Crystal	Case	Method	Remark	Infrared intensity gained (per cell, as that of one line of the same height) [km/mol]
α-cristobalite SiO2(101) with 4.9 single silanols per nm²	gain peak (mostly the O-H stretch of hydrogen-bonded OH bonded to Si; the lower in wavenumber of 2 such) in the infrared difference spectrum (after less before, reacting groups only, field normal to the surface, 20 cm-1 line width) of the step O-H* + Hf(OiPr)4 → O-Hf(OiPr)3* + iPrOH, 1.6 nm² cell	r2SCAN+rVV10	not checked against measurements; the product may have lower forms	200